Computed values

Sc₄C₂F₃ (P3̄m1, trigonal); r2SCAN+rVV10; mean Bader charge (Sc): 1.75 e; mean Bader charge (C): -2.21 e; mean Bader charge (F): -0.86 e
Ta₃RuRh₂ (P4/mmm, tetragonal); r2SCAN; absorption of a small sphere in water (400 to 700 nm): 9.9 μm²/μm³; absorption of a small sphere in water (700 to 1350 nm): 5.9 μm²/μm³